DFT results

hydroxylated monoclinic HfO2(-111) with terminal and bridging OH densities of 2.3 and 2.3 nm⁻² respectively, band of the C-H stretch of CH bonded to two C and Ru (5 modes per cell) at the reacting site after the step O-H* + RuCp2 → O-Ru(C5H5)* + CpH, computational cell 1.3 nm² in area by r2SCAN+rVV10 (remark: such values missed their lab check in r2SCAN+rVV10; the product may have lower forms) -> intensity-weighted mean harmonic frequency 3233 1/cm, 0→1 transition wavenumber (Morse oscillator estimate) 3108 1/cm, harmonic frequency with H replaced by D 2399 1/cm
SiCl4 adsorbed on the Si-terminated TaSi2(10-12) surface pre-covered by 7.9 Cl nm⁻², slab area 1.53 × 10⁻¹⁴ cm² per cell by optB88-vdW//rev-vdW-DF2 (remark: the same calculation in rev-vdW-DF2 missed its lab check on clean surfaces; the surface itself rearranges; the layer rearranges into a lower form than its reference; may include a further rebuilding of the surface) -> energy of adsorption (negative = exothermic) -0.51 eV, change in adsorption energy relative to the clean surface (positive = weaker binding) 0.02 eV
HfZrO4 in Pc, W on Hf's site, polar orthorhombic phase, Hf and Zr in alternate (001) planes, charge -2, spin 1, about C1 symmetry, nucleus: Zr with 7 O at 2.04 to 2.27 Å, 3.42 Å from the atom with the most spin by DD-PBE0 on HSE06 geometries (remark: hardly checked against measurements for such a metal; this charge is never the stable one; the isotropic part is numerically unsure by about 3 MHz; the isotropic part lacks core polarization) -> isotropic hyperfine parameter a for zirconium-91 -8.02 MHz
quartz (silicon(IV) oxide) in P3221, No. 154, Al(Si)-Sn(Si) complex, overall spin moment 0 μB when the defect charge is -1, 1 μB when it is -2 by DFT-HSE06 (remark: the same atoms are lower as another defect; the pair isn't bound at some charges; such energies were too low in their lab check) -> vertical defect-to-conduction-band transition energy, initial charge -2 2.51 eV, vertical optical emission energy, defect to valence band, charge -2 before capture 5.31 eV